Calculated properties

We ran harmonic transition-state theory on r2SCAN+rVV10//rev-vdW-DF2 on the reaction Ru(MeCp)2* → Ru(cyclo[C(CH2)CHCHCHCH])(MeCp)* + H* on Ru(0001) precovered with 7.5 CO per nm² (1.59 nm² cell) (remark: the same calculation in rev-vdW-DF2 missed its lab check on clean surfaces' barriers; may be too fast, as any rise to the separated fragments isn't counted) and found that its base-10 logarithm of the forward reaction rate constant in s⁻¹ at 200 °C is 10.0, its base-10 logarithm of the forward reaction rate constant in s⁻¹ at 300 °C is 10.5 and its base-10 logarithm of the forward reaction rate constant in s⁻¹ at 400 °C is 10.8.
When the reaction SiCl4* → SiCl3* + Cl* on Si-terminated IrSi(011) (axes b < a < c) precovered with 10.2 P per nm² (1.57 nm² cell) is calculated with harmonic transition-state theory on RPBE//rev-vdW-DF2 (remark: DFT didn't follow the whole path; the reactant is unbound in this method, so this means little), the base-10 logarithm of the forward reaction rate constant in s⁻¹ at 200 °C is 0.5, the base-10 logarithm of the forward reaction rate constant in s⁻¹ at 300 °C is 2.5 and the base-10 logarithm of the forward reaction rate constant in s⁻¹ at 400 °C is 4.0.
When N$_{2}$* → 2 N* on NH-precovered Rh(211) (9.4 NH/nm²) (1.07 nm² cell) is calculated with harmonic transition-state theory on RPBE//rev-vdW-DF2 (remark: the barrier may be too high, as the path starts above the reactants' lowest state; the layer rearranges into a higher form than its reference, and a lower one may exist; the reactant is unbound in this method, so this means little), the base-10 logarithm of the forward reaction rate constant in s⁻¹ at 200 °C is -23.9, the base-10 logarithm of the forward reaction rate constant in s⁻¹ at 300 °C is -17.8 and the base-10 logarithm of the forward reaction rate constant in s⁻¹ at 400 °C is -13.5.
We ran harmonic transition-state theory on optB88-vdW//rev-vdW-DF2 on the step Si$_{3}$H$_{8}$* → SiH$_{3}$SiH$_{2}$SiH$_{2}$* + H* on Cl-precovered CsCl-type RuSi(110) (Ru/Si termination, 7.2 Cl nm⁻²) (0.97 nm² cell) (remark: the same calculation in rev-vdW-DF2 missed its lab check on clean surfaces' barriers; the surface itself rearranges; the layer rearranges into a higher form than its reference, and a lower one may exist; it may split as it lands; the barrier may be too high, as the path starts above the reactants' lowest state; the saddle has no imaginary mode on a rigid slab; the saddle is mainly another motion than the bond's breaking) and found that its base-10 logarithm of the forward reaction rate constant in s⁻¹ at 200 °C is 0.9, its base-10 logarithm of the forward reaction rate constant in s⁻¹ at 300 °C is 3.0 and its base-10 logarithm of the forward reaction rate constant in s⁻¹ at 400 °C is 4.5.
We ran harmonic transition-state theory on rev-vdW-DF2 on the reaction cyclo[CCH(O)CH2CH2CHCHCH2CH2]* → cyclo[CCH(O)CH2CH2CCHCH2CH2]* + H* on Ir(100) (remark: this method missed its lab check on barriers) and found that its base-10 logarithm of the forward reaction rate constant in s⁻¹ at 200 °C is 12.9, its base-10 logarithm of the forward reaction rate constant in s⁻¹ at 300 °C is 13.0, its base-10 logarithm of the forward reaction rate constant in s⁻¹ at 400 °C is 13.0 and its log10(k$_{rev}$/s⁻¹) at 300 °C, per site at unit coverages is 6.9.
When the reaction Mo(CH2CHCH2)Cp(CO)2* + O* → Mo(CH2CHCH2)Cp(CO)* + CO2* on Mo(110) precovered with 4.6 O per nm² (1.75 nm² cell) is calculated with harmonic transition-state theory on rev-vdW-DF2 (remark: this method missed its lab check on clean surfaces' barriers; the barrier may be too high, as the path starts above the reactants' lowest state; may be too fast, as any rise to the separated fragments isn't counted), the 200 °C forward rate constant per site at unit coverages, log10(k/s⁻¹) is -14.4, the 300 °C forward rate constant per site at unit coverages, log10(k/s⁻¹) is -9.6 and the 400 °C forward rate constant per site at unit coverages, log10(k/s⁻¹) is -6.2.
When the reaction Al(N(CH3)2)3* + CuI* → Al(N(CH3)2)3I* + Cu* on Al/Cu-terminated θ-CuAl2(101) is calculated with harmonic transition-state theory on optB88-vdW//rev-vdW-DF2 (remark: the same calculation in rev-vdW-DF2 missed its lab check on barriers; the path may rise further; only an estimate, as no saddle converged), the 200 °C forward rate constant per site at unit coverages, log10(k/s⁻¹) is -0.4, the 300 °C forward rate constant per site at unit coverages, log10(k/s⁻¹) is 1.7, the 400 °C forward rate constant per site at unit coverages, log10(k/s⁻¹) is 3.1 and the log10(k$_{rev}$/s⁻¹) at 300 °C, per site at unit coverages is 6.0.
When the reaction SiH2I2* → SiHI2* + H* on Si-terminated tetragonal MoSi2(112) precovered with 5.6 I per nm² (1.24 nm² cell) is calculated with harmonic transition-state theory on rev-vdW-DF2 (remark: this method missed its lab check on clean surfaces' barriers; the surface itself rearranges; the barrier may be far too high, as the path may not begin at the reactant's lowest pose; the layer rearranges into a higher form than its reference, and a lower one may exist; the search may have missed a lower arrangement of the layer), the base-10 logarithm of the forward reaction rate constant in s⁻¹ at 200 °C is -1.5, the base-10 logarithm of the forward reaction rate constant in s⁻¹ at 300 °C is 1.0 and the base-10 logarithm of the forward reaction rate constant in s⁻¹ at 400 °C is 2.9.
We ran harmonic transition-state theory on rev-vdW-DF2 on acac* + CH$_{3}$CH$_{2}$OH* → Hacac* + CH$_{3}$CH$_{2}$O* on Cu(111) (Hacac: acetylacetone (enol), acac: acetylacetonate) (remark: this method missed its lab check on barriers; a lower minimum lies just before the saddle) and found that its 200 °C forward rate constant per site at unit coverages, log10(k/s⁻¹) is 11.7, its 300 °C forward rate constant per site at unit coverages, log10(k/s⁻¹) is 11.7 and its 400 °C forward rate constant per site at unit coverages, log10(k/s⁻¹) is 11.6.
We ran harmonic transition-state theory on r2SCAN+rVV10//rev-vdW-DF2 on the reaction CH3C(CH2)(CH3)NH2* → CH3C(CH2)2NH2* + H* on Pt(111) (remark: the same calculation in rev-vdW-DF2 missed its lab check on barriers) and found that its base-10 logarithm of the forward reaction rate constant in s⁻¹ at 200 °C is 7.1, its base-10 logarithm of the forward reaction rate constant in s⁻¹ at 300 °C is 8.1, its base-10 logarithm of the forward reaction rate constant in s⁻¹ at 400 °C is 8.7 and its log10(k$_{rev}$/s⁻¹) at 300 °C, per site at unit coverages is 3.5.
We ran harmonic transition-state theory on optB88-vdW//rev-vdW-DF2 on the reaction NbCl5* → NbCl4* + Cl* on Si-terminated NbSi2(10-12) precovered with 7.8 Cl per nm² (1.53 nm² cell) (remark: the same calculation in rev-vdW-DF2 missed its lab check on clean surfaces' barriers; the surface itself rearranges; the layer has a lower arrangement that the search missed; the saddle has no imaginary mode on a rigid slab; the layer rearranges into a higher form than its reference, and a lower one may exist; may be too fast, as any rise to the separated fragments isn't counted) and found that its base-10 logarithm of the forward reaction rate constant in s⁻¹ at 200 °C is -17.8, its base-10 logarithm of the forward reaction rate constant in s⁻¹ at 300 °C is -12.9 and its base-10 logarithm of the forward reaction rate constant in s⁻¹ at 400 °C is -9.6.
When dissociation of adsorbed CH$_{3}$CHCH into CH$_{3}$CCH* and H* on Al-terminated Ni$_{2}$Al$_{3}$(10$\bar{1}$1) is calculated with harmonic transition-state theory on optB88-vdW//rev-vdW-DF2 (remark: the same calculation in rev-vdW-DF2 missed its lab check on barriers), the base-10 logarithm of the forward reaction rate constant in s⁻¹ at 200 °C is 8.6, the base-10 logarithm of the forward reaction rate constant in s⁻¹ at 300 °C is 9.4, the base-10 logarithm of the forward reaction rate constant in s⁻¹ at 400 °C is 10.0 and the log10(k$_{rev}$/s⁻¹) at 300 °C, per site at unit coverages is 4.8.